First-principles data

orthorhombic Cs2V2O6·H2O (Pbcm, No. 57) by DFT (r2SCAN) -> bulk modulus B_0 23 GPa